Task: estimate the r2SCAN+U, with Eu²⁺ and U = 5 eV result for hexagonal EuNi₄Cu (No. 187).
Answer: r2SCAN+U band gap including 4f electrons 0.00 eV

Q: What does r2SCAN+U, with Eu²⁺ and U = 5 eV give for monoclinic EuZr(BO₃)₂ (No. 11)?
A: The r2SCAN+U band gap including 4f electrons is 2.20 eV.

Task: estimate the r2SCAN+U, with Eu²⁺ and U = 5 eV result for tetragonal Eu₂MgH₂O₂ (No. 139).
Answer: r2SCAN+U band gap including 4f electrons 1.68 eV

Task: estimate the r2SCAN+U, with Eu³⁺ and U = 5 eV result for cubic Sr₂EuSbO₆ (No. 225) (U: 5, valence: 3).
Answer: r2SCAN+U band gap including 4f electrons 2.85 eV

Task: estimate the r2SCAN+U, with Eu²⁺ and U = 5 eV result for Eu2BN2Br (Pnnm).
Answer: r2SCAN+U band gap including 4f electrons 1.82 eV

Q: What does r2SCAN+U, with Eu²⁺ and U = 5 eV give for Eu2MgPBr3 (P-3m1)?
A: The r2SCAN+U band gap including 4f electrons is 1.71 eV.

Q: What does r2SCAN+U, with Eu²⁺ and U = 5 eV give for monoclinic NaEuGaS₃ (No. 12)?
A: The r2SCAN+U band gap including 4f electrons is 2.02 eV.

Q: What does r2SCAN+U, with Eu²⁺ and U = 5 eV give for rhombohedral SrEuZr₂O₆ (No. 155)?
A: The r2SCAN+U band gap including 4f electrons is 2.03 eV.

Q: What does r2SCAN+U, with Eu²⁺ and U = 5 eV give for rhombohedral EuSn(BO₃)₂ (No. 148)?
A: The r2SCAN+U band gap including 4f electrons is 1.80 eV.

Q: What does r2SCAN+U, with Eu²⁺ and U = 5 eV give for trigonal Eu₂MgH₆ (No. 164)?
A: The r2SCAN+U band gap including 4f electrons is 1.59 eV.

Task: estimate the r2SCAN+U, with Eu²⁺ and U = 5 eV result for monoclinic europium(II) orthosilicate (No. 11).
Answer: r2SCAN+U band gap including 4f electrons 2.50 eV

Task: estimate the r2SCAN+U, with Eu²⁺ and U = 5 eV result for trigonal EuB₄O₆F₂ (No. 147).
Answer: r2SCAN+U band gap including 4f electrons 4.12 eV

Q: What does r2SCAN+U, with Eu²⁺ and U = 5 eV give for cubic Eu₂IrPd (No. 225)?
A: The r2SCAN+U band gap including 4f electrons is 0.00 eV.

Task: estimate the r2SCAN+U, with Eu²⁺ and U = 5 eV result for tetragonal EuYBrF₄ (No. 129).
Answer: r2SCAN+U band gap including 4f electrons 3.87 eV

Q: What does r2SCAN+U, with Eu³⁺ and U = 5 eV give for rhombohedral Eu₂ZnTiO₆ (No. 146) (U: 5, valence: 3)?
A: The r2SCAN+U band gap including 4f electrons is 1.59 eV.

Task: estimate the r2SCAN+U, with Eu²⁺ and U = 5 eV result for EuCl2 (Pnma).
Answer: r2SCAN+U band gap including 4f electrons 3.63 eV

Q: What does r2SCAN+U, with Eu²⁺ and U = 5 eV give for rhombohedral EuMg(CO₃)₂ (No. 167)?
A: The r2SCAN+U band gap including 4f electrons is 3.41 eV.

Q: What does r2SCAN+U, with Eu²⁺ and U = 5 eV give for monoclinic EuB₂O₃F₂ (No. 4)?
A: The r2SCAN+U band gap including 4f electrons is 3.73 eV.

Task: estimate the r2SCAN+U, with Eu³⁺ and U = 5 eV result for monoclinic Eu₂HfO₅ (No. 9) (U: 5, valence: 3).
Answer: r2SCAN+U band gap including 4f electrons 2.05 eV

Task: estimate the r2SCAN+U, with Eu²⁺ and U = 5 eV result for tetragonal Eu₂GeO₄ (No. 139).
Answer: r2SCAN+U band gap including 4f electrons 1.19 eV

Q: What does r2SCAN+U, with Eu³⁺ and U = 5 eV give for rhombohedral EuAl(BO₃)₂ (No. 148) (U: 5, valence: 3)?
A: The r2SCAN+U band gap including 4f electrons is 1.86 eV.

Task: estimate the r2SCAN+U, with Eu²⁺ and U = 5 eV result for EuPO3 (P-3m1).
Answer: r2SCAN+U band gap including 4f electrons 3.29 eV

Task: estimate the r2SCAN+U, with Eu²⁺ and U = 5 eV result for monoclinic Eu₂GeS₄ (No. 4).
Answer: r2SCAN+U band gap including 4f electrons 2.07 eV

Task: estimate the r2SCAN+U, with Eu²⁺ and U = 5 eV result for rhombohedral SrEu(CO₃)₂ (No. 160).
Answer: r2SCAN+U band gap including 4f electrons 3.12 eV